{"compound": "CHCCCHCHC adsorbed on the Ir(211) surface precovered with 5.5 × 10^14 O atoms/cm²", "system": "surface cell area 1.09 nm²", "method": "rev-vdW-DF2", "remark": "this method missed its lab check on clean surfaces", "formation energy (against CH4(g) and H2(g)) [eV]": 6.93, "change in adsorption energy from the clean surface (positive if weaker) [eV]": 1.26}
{"compound": "SiHBr2* on the Si-terminated hexagonal MoSi2(10-11) surface", "method": "r2SCAN+rVV10//rev-vdW-DF2", "remark": "the same calculation in rev-vdW-DF2 missed its lab check; the surface itself rearranges; some starts fell apart, so it may be short-lived", "formation energy (against HBr(g), SiH4(g) and H2(g)) [eV]": -2.59}
{"compound": "adsorbed Ir(CH2CHCH2)(CO) on Al/Ir-terminated IrAl(110)", "method": "optB88-vdW//rev-vdW-DF2", "remark": "the same calculation in rev-vdW-DF2 missed its lab check", "formation energy (against Ir(s), CH4(g), H2O(g) and H2(g)) [eV]": 3.49}
{"compound": "interstitial N2 in a-InGaZnO with In:Ga:Zn = 1:3:2", "system": "void-adjacent site where it sits as molecular N2 in charge state 0, neither N bonded to a metal, EF at the CBM, relative to N2 gas", "method": "r2SCAN", "remark": "a learned potential made the glass; not checked against measurements; without dispersion; one site in one model", "formation energy (charge 0) [eV]": 1.15}
{"compound": "F on O's site in amorphous In2O3", "system": "at an O site originally bonded to In at 2.04 Å, In at 2.05 Å, In at 2.10 Å, Fermi level at the conduction band minimum, against ½F2 and ½O2", "method": "HISS", "remark": "a learned potential made the glass; not checked against measurements; one site in one model; may include the glass's own relaxation", "formation energy (charge +1) [eV]": -0.85}
{"compound": "SiFN(CH3)2 adsorbed on Co/Si-terminated CoSi(100)", "method": "r2SCAN+rVV10//rev-vdW-DF2", "remark": "the same calculation in rev-vdW-DF2 missed its lab check; the slab's lower magnetic state isn't used", "formation energy (against CH4(g), NH3(g), SiH4(g), HF(g) and H2(g)) [eV]": -1.19}
{"compound": "Mo(CH3)F5/Mo(111) adsorption system", "method": "RPBE//rev-vdW-DF2", "remark": "the same calculation in rev-vdW-DF2 missed its lab check", "formation energy (against Mo(s), CH4(g), HF(g) and H2(g)) [eV]": -2.62}
{"compound": "fluorine substituting for oxygen in amorphous InGaZnO4 generated with a cooling rate of 3 K/ps", "system": "Fermi level at the conduction band edge, reference states ½F2 and ½O2, oxygen site with original nearest neighbors Ga (1.84 Å) and In (2.06, 2.12 Å)", "method": "r2SCAN", "remark": "a learned potential made the glass; not checked against measurements; one site in one model", "formation energy (charge +1) [eV]": -0.81}
{"compound": "CCHCHCHCCH2CH2CO/Rh(111) adsorption system", "method": "r2SCAN+rVV10//rev-vdW-DF2", "remark": "the same calculation in rev-vdW-DF2 missed its lab check; the slab's lower magnetic state isn't used", "formation energy (against CH4(g), H2O(g) and H2(g)) [eV]": 7.58}
{"compound": "SiBrI on Si-terminated NbSi2(10-12)", "method": "rev-vdW-DF2", "remark": "this method missed its lab check; some starts fell apart, so it may be short-lived", "formation energy (against HBr(g), SiH4(g), HI(g) and H2(g)) [eV]": -2.43}
{"compound": "an O vacancy near the interface of amorphous SiO2 on amorphous InGaZnO4", "system": "0.8 Å into the amorphous InGaZnO4 from interface 1, at a site bonded to 1 Ga + 1 In + 1 Si, Fermi level at the VBM of amorphous InGaZnO4, against O2 molecules", "method": "HSE06", "remark": "one site in one model; a lower structure may be missing; not checked against measurements", "formation energy (charge +2) [eV]": -1.47}
{"compound": "CCHCHCC(CHC)CHO/Ru(10-15) adsorption system", "method": "r2SCAN+rVV10//rev-vdW-DF2", "remark": "the same calculation in rev-vdW-DF2 missed its lab check", "formation energy (against CH4(g), H2O(g) and H2(g)) [eV]": 8.34}
{"compound": "a-InGaZnO (In:Ga:Zn = 5:1:6) with one O atom replaced by N", "system": "mean over sites, EF = Ec, versus ½N2 and ½O2", "method": "HSE06 (relaxed in HSE06)", "remark": "a learned potential made the glass; not checked against measurements, and a related check on crystals missed", "formation energy (charge +1) [eV]": 5.16, "formation energy (charge 0) [eV]": 4.66, "formation energy (charge -1) [eV]": 4.12}
{"compound": "SiCl2SiCl3 adsorbed on (111)-oriented NiSi with Ni/Si termination after predeposition of 2.6 Si atoms/nm²", "system": "surface cell area 1.16 nm²", "method": "rev-vdW-DF2", "remark": "this method missed its lab check on clean surfaces", "formation energy (against HCl(g), SiH4(g) and H2(g)) [eV]": -4.98, "change in adsorption energy from the clean surface (positive if weaker) [eV]": 0.35}
{"compound": "O vacancy filled by one H in amorphous In-Ga-Zn oxide, In:Ga:Zn atomic ratio 1:4:1", "system": "mean over sites, EF = Ec, versus ½O2 and ½H2", "method": "r2SCAN", "remark": "a learned potential made the glass; not checked against measurements", "formation energy (charge +1) [eV]": 3.51}
{"compound": "SiH3SiHSiH3 on Si-terminated C54-TiSi2(111)", "method": "r2SCAN+rVV10//rev-vdW-DF2", "remark": "the same calculation in rev-vdW-DF2 missed its lab check", "formation energy (against SiH4(g) and H2(g)) [eV]": -0.67}